Calculated properties

the gas-phase silylation Pt(acac)2 + Si2H6 → Pt(SiH3)(acac) + SiH3OC(CH3)(CHC(CH3)(O)) (acac: acetylacetonate) was studied in ωB97X-D3(BJ) (remark: a species has a lower, rearranged form), where its length of the newly formed Pt–Si bond in the first product equals 2.13 Å, its MBO(Pt–Si) for the new bond in the first product equals 1.51 and its Hirshfeld charge of Pt in the first product equals 0.11 e.

Within ωB97X-D3(BJ), the gas-phase silylation Pt(MeCp)(CH3)3 + SiH2Cl2 → Pt(SiHCl2)(MeCp)(CH3)2 + CH4 is found to have a length of the newly formed Pt–Si bond in the first product of 2.25 Å, a MBO(Pt–Si) for the new bond in the first product of 0.91, a Hirshfeld charge of Pt in the first product of 0.40 e, a newly formed H–C bond distance in product 2 of 1.10 Å and a Mayer bond order (MBO) of the newly formed H–C bond in the second product of 1.00.